| compound | space group | case | functional | result |
|---|---|---|---|---|
| Cu4Hg2SnGeO8 | Amm2 | - | PBEsol | DOS within ~0.4 eV of E_F 0.425 states/eV per atom |
| Zn3CoMg2 | R-3m, #166 | +2.4% shear strain between [11-20] and [1-100] | HISS | calculated E_g 0.00 eV |